Computed values

r²SCAN gives Zn2BeTe3 (#156) a modulus of rigidity (Hill average) of 28.87 GPa, an E_Hill of 73.20 GPa, a Poisson's ratio νH in the Hill approximation of 0.268, a longitudinal wave velocity of the polycrystalline aggregate of 4.091 km s⁻¹, a transverse elastic wave velocity in the polycrystal of 2.304 km s⁻¹ and a θD^el of 255.7 K. r²SCAN predicts that a substitutional cadmium impurity at the mercury site in GaHg2CuSe4 (#121) (sublattice concentration 1/8) has an energy of substitution of -1.0 eV. PBEsol+SOC gives ZrTaCo4 (F-43m) a maximum site-projected spin moment of 0.332 Bohr magnetons and a maximum absolute m_orb over all atomic sites of 0.029 Bohr magnetons. GGA-PBEsol predicts that Cu2Pd4ScY (#65) has an average volume per atom of 16 Å³/atom. rVV10 gives a substitutional arsenic impurity at the germanium site (site 2 of 2) in GeNO2 (#6) (sublattice concentration 1/8) a total spin moment per cell of 1 Bohr magnetons and a maximum site-projected spin moment of 0.182 Bohr magnetons. TPSS gives Te substituting for Sb (site 4 of 4) in CdIn4Sb4S (Cm) (1 in 12) (remark: doubtful: it includes the strain energy of another functional's geometry) an energy of substitution of -0.2 eV. DFT-LDA predicts that the Rh5Nb (100) surface (#65) (d_slab = 5.7 Å) has a vacuum work function of 4.8 eV. r²SCAN predicts that the Mo2W3Nb (110) surface (#74) (d_slab = 6.1 Å) has a near-Fermi-level density of states (DOS, window half-width ≈ 0.2 eV) of 0.919 states/eV per atom. r2SCAN+SOC gives a neutral nitrogen self-interstitial in NbHf4N4 (#87) (supercell of 36 atoms) a near-Fermi-level density of states (DOS, window half-width ≈ 0.4 eV) of 0.291 states/eV per atom. HSE gives S substituting for O (site 1 of 2) in La3LuO6 (R-3) (1 in 24) an a-axis length of 10.09 Å, a lattice parameter c of 11.85 Å, a ⟨d⟩ from the doped site to its 4 NNs of 2.812 Å and a relative change in volume per atom of 1.277 %. r²SCAN predicts that the Sc2S3 (10-10) surface (#167) (d_slab = 3.7 Å) has a VBM depth below vacuum of 6.7 eV. HLE17 predicts that a neutral selenium monovacancy (site 3 of 3) in PtSc6Se5 (#12) (supercell of 36 atoms) has a near-Fermi-level density of states (DOS, window half-width ≈ 0.4 eV) of 0.695 states/eV per atom. r2SCAN+SOC gives the In3Sc2 (100) surface (#83) (d_slab = 10.6 Å) (remark: doubtful: it includes the strain energy of another functional's geometry) a surface energy σ of 1.1 J m⁻². HSEsol predicts that a nanosheet of PdLi2Br6 (#162) (N = 3 layers) has a calculated Eg^dir of 2.239 eV. HSE12 gives HfS2 (#166) a calculated Eg^dir of 3.155 eV. AM05 gives a substitutional antimony impurity at the germanium site in Ni3PtGeSi3 (#146) (sublattice concentration 1/4) (remark: doubtful: it includes the strain energy of another functional's geometry) an energy of substitution of 0.7 eV.